Crystal; Symmetry; System; Method; Remark; Result
monoclinic HfO2; P21/c; interstitial Ru, net spin 0 μB at charge 0 and 1 μB at charge -1, in a metastable form at charge 0; DD-r2SCAN; "a lower electronic state was found; one charge is never the lowest (negative U); such values missed their lab check"; "classical (Franck-Condon) emission energy for radiative electron capture at charge 0 0.11 eV; vertical optical ionization energy, electron to the conduction band, initial charge state -1 3.32 eV"
α-quartz O2Si; P3_221; Au interstitial defect (Au_i), total magnetization (μB): 0 for q = +1, 1 for q = 0; HISS; "one charge is never the lowest (negative U); such values missed their lab check"; "classical (Franck-Condon) emission energy for radiative electron capture at charge +1 0.82 eV; vertical optical ionization energy, electron to the conduction band, initial charge state 0 4.74 eV; vertical emission energy for radiative hole capture at charge state 0 4.23 eV; vertical absorption energy for exciting a valence band electron to the defect at charge +1 8.15 eV"
4H-CSi; -; Hg substitutional on Si (Hg_Si), at the h site of Si, total magnetic moment 3 μ_B for q = +1 and 2 μ_B for q = 0; DFT (r2SCAN); such energies were too low in their lab check; "classical (Franck-Condon) emission energy for radiative electron capture at charge +1 2.09 eV; vertical optical ionization energy, electron to the conduction band, initial charge state 0 2.56 eV; vertical absorption energy for exciting a valence band electron to the defect at charge +1 0.52 eV"
diamond cubic Si; Fd-3m; Au on Si's site next to interstitial F, net spin 1 μB at charge +1 and 2 μB at charge 0; DD-r2SCAN; "it has rearranged away from the named sites; the spin is unsure; such values missed their lab check"; "classical (Franck-Condon) emission energy for radiative electron capture at charge +1 0.71 eV; vertical optical ionization energy, electron to the conduction band, initial charge state 0 0.91 eV; vertical emission energy for radiative hole capture at charge state 0 0.24 eV; vertical absorption energy for exciting a valence band electron to the defect at charge +1 0.44 eV"
alpha-GaN; -; Fe substitutional on Ga (Fe_Ga), total magnetization (μB): 5 for q = 0, 4 for q = -1; DD-r2SCAN; "this level is far from its measurements; such values missed their lab check"; "classical (Franck-Condon) emission energy for radiative electron capture at charge 0 0.08 eV; vertical optical ionization energy, electron to the conduction band, initial charge state -1 1.19 eV; vertical emission energy for radiative hole capture at charge state -1 2.50 eV; vertical absorption energy for exciting a valence band electron to the defect at charge 0 3.61 eV"
monoclinic ZrO2; P21/c; S on O's site, on the O site with 3 Zr neighbours at a mean 2.09 Å, net spin 1 μB at charge +3 and 0 μB at charge +2, in a metastable form at charge +2; DFT (r2SCAN); "it has rearranged away from the named sites; one charge is never the lowest (negative U); such energies were too low in their lab check"; classical (Franck-Condon) emission energy for radiative electron capture at charge +3 2.70 eV
β-N4Si3; -; Ag substitutional on Si (Ag_Si), total magnetization (μB): 2 for q = -1, 1 for q = -2; hybrid DFT (HSE06); such energies were too low in their lab check; "classical (Franck-Condon) emission energy for radiative electron capture at charge -1 3.28 eV; vertical optical ionization energy, electron to the conduction band, initial charge state -2 4.44 eV; vertical emission energy for radiative hole capture at charge state -2 1.32 eV; vertical absorption energy for exciting a valence band electron to the defect at charge -1 2.49 eV"